Simulation summary

Task: estimate the PBE0-D3(BJ)//ωB97X-D3(BJ) result for the electron-induced loss of a singly charged oxygen cation from gas-phase RuOF3 leaving neutral RuF3 and 2 free electrons (remark: not checked against measurements).
Answer: 0 K thermochemical limit for the reaction 17.65 eV

Q: What does r2SCAN + T-matrix and Boltzmann transport give for Cu on B's site in cubic BAs (F-43m) (charge -2, no free-carrier scattering, 1e20 defects/cm³) (remark: this method missed its lab check on dopants that give free carriers)?
A: The κ_ph at T = 200 K is 201 W/m·K, the κ_ph at T = 400 K is 125 W/m·K and the κ_ph at T = 600 K is 98.8 W/m·K.

Q: What does r2SCAN+rVV10 give for wurtzite-structure Ga0.75Sc0.25N with 8.33% of its cation sites occupied by Al (cell relaxed to zero stress, single Ga32Sc12Al4N48 SQS, all units switched together via the layered hexagonal phase)?
A: The volume per cation at the transition state is 22.85 Å^3, the c/a ratio at the saddle point is 1.329 and the theoretical energy band gap (at the transition state) is 2.13 eV.

Task: estimate the transition-state theory with Eckart tunneling on PBE0-D3(BJ)//ωB97X-D3(BJ) result for the gas-phase ligand exchange via proton transfer MoCl5 + HN(CH3)2 → Mo(N(CH3)2)Cl4 + HCl (remark: the same calculation in ωB97M-V missed its lab check on rates).
Answer: log10 k_HPL at 100 °C (k in cm³/molecule/s) -16.9, log10 k_HPL at 200 °C (k in cm³/molecule/s) -16.5, log10 k_HPL at 300 °C (k in cm³/molecule/s) -16.2 and log10 k_HPL at 400 °C (k in cm³/molecule/s) -15.9

Task: estimate the optB88-vdW//r2SCAN+rVV10 result for the reaction [CH3O]* + Ru(PhEt)(Et-chd) → [CH3O]Ru(PhEt)* + Et-chd (Ru(PhEt)(Et-chd) = (1-ethyl-1,4-cyclohexadiene)(ethylbenzene)ruthenium) at a full inhibitor layer of trimethoxy(propyl)silane (bound by Si(nPr)(OMe)3 → SiC5H13O2* + CH3O*; 1.7 per nm²) on clean (100) surface of TiN (A = 1.78 nm² per cell) (remark: not checked against measurements; a spectator ligand has slipped on or left its metal; from a constrained structure, not a true saddle; its electronic state is in doubt).
Answer: E_a from the adsorbed state 2.42 eV

Task: estimate the ωB97M(2)//PBE0-D3(BJ) result for the gas-phase reaction Rh(thd)(C2H4)2 → Rh(C2H4)2 + thd (thd: 2,2,6,6-tetramethyl-3,5-heptanedionato) (remark: not checked against measurements).
Answer: reaction enthalpy for bond cleavage at 298 K 403.8 kJ/mol

Q: What does ωB97M-V//ωB97X-D3(BJ) give for the NH2⁺ + WO2 + 2e⁻ fragmentation channel of gas-phase WO2(NH2) under electron impact (remark: not checked against measurements; spin-contaminated)?
A: The 0 K thermochemical limit for the reaction is 15.78 eV.

Task: estimate the rev-vdW-DF2 result for atomic H adsorbed on Al/Ni-terminated NiAl(110) precovered with 10.7 O per nm² (0.94 nm² cell) (remark: the surface itself rearranges).
Answer: nearest surface Ni distance from adsorbate H 1.63 Å